Calculations on interstitial N in 4H-SiC in P63mc (in its lowest form at each charge) with HSE06 hybrid DFT (remark: not checked against measurements) yield a minimum principal component of the elastic dipole tensor for q = 0 (positive = expansive) of 8.6 eV, an intermediate eigenvalue of the elastic dipole tensor in charge state 0 (positive for lattice expansion) of 8.6 eV and a highest principal component of the elastic dipole tensor, P_max (charge state 0, positive for expansion of the host) of 31.6 eV.
Calculations on a Cd(Hf) center in monoclinic hafnium dioxide in P21/c (ground-state structure at each charge state q) with DD-r²SCAN (remark: not checked against measurements) yield a minimum principal component of the elastic dipole tensor for q = 0 (positive = expansive) of 4.0 eV, an intermediate eigenvalue of the elastic dipole tensor in charge state 0 (positive for lattice expansion) of 12.1 eV and a highest principal component of the elastic dipole tensor, P_max (charge state 0, positive for expansion of the host) of 15.5 eV.
With HSEsol, we obtain for Re on Ga's site in wurtzite GaN in P63mc (in its lowest form at each charge) (remark: not checked against measurements) an algebraically smallest eigenvalue of P_ij, the elastic dipole tensor, in the +1 charge state with E_F at the valence-band edge (positive if the crystal expands) of 0.5 eV, a P_2 (principal elastic dipole components ordered P_1 ≤ P_2 ≤ P_3, positive = expansive), q = +1, E_F = E_VBM of 6.9 eV and a maximum eigenvalue of the elastic dipole tensor P_ij for q = +1 and E_F = E_VBM (positive = expansive) of 8.3 eV.
With r2SCAN meta-GGA, we obtain for a nearest-neighbor H(i)–H(i) pair in aluminum nitride (AlN) (ground-state structure at each charge state q) (remark: not checked against measurements) a minimum principal component of the elastic dipole tensor for q = 0 (positive = expansive) of 5.9 eV, an intermediate eigenvalue of the elastic dipole tensor in charge state 0 (positive for lattice expansion) of 5.9 eV and a highest principal component of the elastic dipole tensor, P_max (charge state 0, positive for expansion of the host) of 6.4 eV.